First-principles data

When monoclinic SrTiO₃(100) surface (#11) (d_slab = 5.4 Å) is calculated with PBEsol, the surface energy γ is 0.74 J/m2. We ran EAM (force field) on tetragonal TaMo(100) surface (#129) (d_slab = 8.0 Å) and found that its surface energy γ is 2.49 J/m2. We ran PBEsol on hexagonal BaPdIn(10-10) surface (#189) (d_slab = 20.1 Å) and found that its surface energy γ is 0.66 J/m2. We ran PET-OMAD-S (machine-learned potential) on rhombohedral PtCu₆(11-20) surface (#148) (d_slab = 10.2 Å) and found that its surface energy γ is 1.85 J/m2. When the (10-10) surface of Ca2Pd3Sb (P63/mmc) (9.7 Å film) is calculated with r2SCAN+SOC (remark: doubtful: it includes the strain energy of another functional's geometry), the surface energy γ is 1.05 J/m2. When orthorhombic Mg₂CdZn₂Se₅(100) surface (#44) (d_slab = 4.1 Å) is calculated with N12 (remark: doubtful: it includes the strain energy of another functional's geometry), the surface energy γ is 0.25 J/m2. We ran EAM (force field) on trigonal Ni₇Cu₂(11-20) surface (#162) (d_slab = 4.3 Å) and found that its surface energy γ is 3.29 J/m2. We ran r2SCAN+D3(BJ)-ATM on hexagonal HfRhAs(10-10) surface (#189) (d_slab = 11.4 Å) and found that its surface energy γ is 2.23 J/m2. We ran r²SCAN on cubic BaNiSn(001) surface (#198) (d_slab = 10.3 Å) and found that its surface energy γ is 0.83 J/m2. We ran mBEEF on monoclinic Sr₂In₂O₅(100) surface (#12) (d_slab = 9.6 Å) (remark: doubtful: it includes the strain energy of another functional's geometry) and found that its surface energy γ is 0.54 J/m2. When tetragonal Ru₂PtCuAl₂(110) surface (#123) (d_slab = 4.3 Å) is calculated with PBEsol, the surface energy γ is 1.98 J/m2. When the (110) surface of Hf2Pt3Pd (P4mm) (9.7 Å film) is calculated with PBEsol, the surface energy γ is 1.64 J/m2.